{"formula": "MoO2Cl2 adsorbed on Si(100)-(2×1), with one Cl on each dimer atom", "case": "coverage 0.85 per nm², reacted: MoO2Cl3 (with Cl from the surface, on Si)", "xc": "HSE06-D3//r2SCAN+rVV10", "remark": "not checked against measurements; other products may be lower", "reactive adsorption energy E_ads vs. gas-phase adsorbate (more negative = stronger binding) [eV]": -0.56}